r²SCAN+rVV10 gives hexagonal InAlO₃ (P6₃/mmc) a computed Kane energy of the transition across the least direct gap of 3.08 eV.
r²SCAN+rVV10 gives K2TlAs5S9 (P1) a volume of 26.5 Å³/atom.
r²SCAN+rVV10 gives hexagonal LiCdSb (P6₃mc) a computed band gap of 0.54 eV.
r²SCAN+rVV10 predicts that triclinic Ga₂SnSiS₆ (P1) has a formation energy of -0.73 eV/atom.
r²SCAN+rVV10 gives brannerite-type CeTi₂O₆ a net magnetic moment of 0.00 μB/atom.
r²SCAN predicts that tetragonal SrTl₂Sn (P4/mmm) has a volume of 29.8 Å³/atom.
the Bethe-Salpeter equation (on r²SCAN's bands) gives hexagonal NaLiCO₃ (P6̄2m) a binding energy of the lowest singlet exciton by the Bethe-Salpeter equation of 3.100 eV, a separation of the first bright exciton from the lowest singlet of 2555 meV and a height of the lowest singlet exciton above the lowest triplet of 301.8 meV.
r²SCAN predicts that cubic Mn₃GaC (Pm3̄m) has a density of 6.50 g/cm³, an energy above competing phases of -8 meV/atom, a cohesive energy of 4.19 eV/atom and a states at Fermi level of 0.46 per eV per atom.
r²SCAN predicts that TiRh6B4 (P-6m2) has a formation energy of -0.34 eV/atom.
r²SCAN predicts that TlIn(BO3)2 (R-3) has an electronic permittivity by r2SCAN of 3.91.
HSE predicts that InSn2I5 (I4/mcm) has a computed least direct gap of 1.99 eV.
r²SCAN predicts that hexagonal ScNbB₄ (P6/mmm) has a phonon-limited resistivity at 300 K along the best direction in r2SCAN of 7.08 μΩ cm, a ratio of the highest to the lowest resistivity by direction in r2SCAN of 1.74, a phonon-limited resistivity at 77 K by Ziman's formula of 0.37 μΩ cm, a rise of the phonon-limited resistivity with temperature at 300 K in r2SCAN of 0.53 % per K, a Drude lifetime of the electrons at 300 K in r2SCAN of 30.2 fs and a plasma energy in r2SCAN of 4.43 eV.
r²SCAN gives orthorhombic TbCoNiSi₆ (Cmcm) a volume of 15.2 Å³/atom.
r²SCAN predicts that MgRh2Ga (Fm-3m) has a computed band gap of 0.00 eV.
DD-RSH-CAM with spin-orbit coupling gives monoclinic Zn₂P₂Se₆ (C2/m) a computed excess of the least direct gap over the band gap by DD-RSH-CAM of 0.27 eV.
r²SCAN predicts that cubic Laves phase Au₂Pb has a net magnetic moment of 0.00 μB/atom.